Formula & Space group & Case & Method & Remark & Result \\
\hline
PbBaF2Br2 & P4mm & - & MS1 & - & conduction-band effective mass 0.44 m_0 \\
AgSrO2 & C2/m & - & r2SCAN+D4 & - & E_form -1.68 eV per atom \\
HfSc2MgO6 & R-3 & - & hybrid DFT (HSE06) & without LO-TO splitting & ω_max(Γ) 666 cm^-1 \\
InTlThF6 & P-6 & under biaxial strain of +3% in the (0001) plane & LAK & - & calculated E_gap 2.76 eV \\